Computed values

Compound & Space group & Case & Theory & Remark & Substitution energy E_sub [eV] \\
\hline
RhLiNa2H6 & Fm-3m, No. 225 & Mg_{Li} center, 1-in-4 replacement & r²SCAN & doubtful & 1.3 \\
Zn3SbI3 & Pm, No. 6 & Bi_{Sb} center, 1-in-4 replacement & r2SCAN+SOC & doubtful: it includes the strain energy of another functional's geometry & 0.7 \\
magnesium orthovanadate & Cmce, No. 64 & P_{O} center (site 1 of 3), 1-in-16 replacement & LAK & doubtful: it includes the strain energy of another functional's geometry & 7.6 \\
V2NbMoS8 & Imm2 & Ti substituting for V, 1 in 4 & rVV10 & - & -0.8 \\
scheelite-type calcium molybdate & I4_1/a, No. 88 & Ir_{Ca} center, 1-in-8 replacement & PBEsol & - & 10.7 \\
BaSe3 & Cmcm & As substituting for Se (5-fold site), 1 in 24 & HSE06 & doubtful: it includes the strain energy of another functional's geometry & 1.5 \\
YLaGeSe & R3m, No. 160 & Sb_{Ge} center, 1-in-7 replacement & HSE06 & doubtful: it includes the strain energy of another functional's geometry & -1.0 \\
Nb4AlC2 & Cmcm & Ge substituting for Al, 1 in 4 & HSE06 & - & -0.5 \\
Ir2La3 & R-3, No. 148 & Hf_{La} center (14-fold site), 1-in-18 replacement & PET-MAD-S 1.6 (machine-learned potential) & - & 0.1 \\
tetragonal Ru2Ge3 & - & Fe_{Ge} center (5-fold site), 1-in-24 replacement & HSE06 & doubtful: it includes the strain energy of another functional's geometry & 2.0 \\
CrN & I4/mmm & Pb substituting for Cr, 1 in 16 & MACE-MPA-0 (machine-learned potential) & - & 4.6 \\
GaInPSb & P3m1, No. 156 & Si_{P} center, 1-in-9 replacement & r²SCAN & - & 1.4 \\
In8N3As5 & I-4m2, No. 119 & S_{As} center (site 2 of 2), 1-in-10 replacement & r²SCAN & - & -1.4 \\
Ga2Si2O7 & P21/c & Al substituting for Ga, 1 in 8 & MACE-MPA-0 (machine-learned potential) & - & -2.9 \\
ZnRb2P2Se6 & P-1, No. 2 & Sb_{Se} center (site 5 of 6), 1-in-24 replacement & LDA & doubtful: it includes the strain energy of another functional's geometry & 1.7 \\
Ga3ZnAu4La2 & P-4m2, No. 115 & Cd_{Ga} center (5-fold site), 1-in-12 replacement & PET-OMat-S (machine-learned potential) & - & 0.7 \\